Computed values

SevenNet-l3i5 (machine-learned potential) run on In3Al2GaS6, sheet (remark: doubtful: the cell and its end members may not have kept one structure) finished: E_mix (reference: InGaS2 and InAlS2 sheets of the same type) = -7.587 meV/atom
PW91 run on hcp Cd, (0001) surface plane, 7.9 Å film (remark: doubtful: it includes the strain energy of another functional's geometry) finished: γ_surf = 0.1 J/m2 [experiment: Cd (phase not stated): mean surface energy = 0.67 J/m² (573 K)]
GGA-PBEsol run on CaBGeP, (100) surface slab, about 8 Å thick (on the ordered crystal's own axes) finished: near-Fermi-level density of states (DOS, window half-width ≈ 0.2 eV) = 0.271 states/eV per atom
GGA-PBE run on GaInSbP [R3m] finished: lattice parameter along the a axis = 4.286 Å, lattice parameter c = 21.42 Å, theoretical density = 4.929 g/cc, average nearest-neighbor distance = 2.594 Å, mean interatomic distance between phosphorus and its 4 nearest neighbouring atoms = 2.562 Å, mean interatomic distance between antimony and its 4 nearest neighbouring atoms = 2.745 Å